[r2SCAN on HSE06 geometries] w-AlN, Li substituting for Al complexed with a vacancy on the N sublattice, charge 0, spin 1/2, about Cs symmetry, nucleus: N with 4 Al at 1.85 to 1.91 Å, 1.85 Å from the atom with the most spin, mean of 2 alike, the lower in isotropic coupling's size of 2 such: C_Q(¹⁴N) = 0.48 MHz, spin density integrated over the atom's Voronoi cell = 0.029 electrons